MgZn7Se8 (space group F-43m), Ir incorporated on the Zn sublattice (Ir_{Zn}), ordered alloy, Wyckoff position 4b, coordinated by 4 Se at an average distance of 2.47 Å | r2SCAN meta-GGA | shortest Ir–Se bond length, q = -1 2.47 Å | magnitude of the Ir displacement from its lattice site for defect charge -1 0.24 Å
zinc-blende ZnSe (space group F-43m), Ir incorporated on the Zn sublattice (Ir_{Zn}) | r2SCAN meta-GGA (remark: this charge state isn't settled) | shortest Ir–Se bond length, q = +1 2.43 Å | magnitude of the Ir displacement from its lattice site for defect charge +1 0.02 Å